Simulation summary

| Formula | Symmetry | System | Functional | Remark | Isotropic ¹¹B hyperfine coupling a [MHz] | Axial ¹¹B hyperfine coupling b (A∥ = a + 2b) [MHz] |
|---|---|---|---|---|---|---|
| BN | F-43m | C on B's site next to O on N's site, charge +1, spin 1/2, about C3v symmetry, nucleus: B with 4 N at 1.54 to 1.58 Å, 2.33 Å from the atom with the most spin, mean of 3 alike | HSE06 hybrid DFT | in a test radical the isotropic part was over 25% off the all-electron value | 25.0 | 2.47 |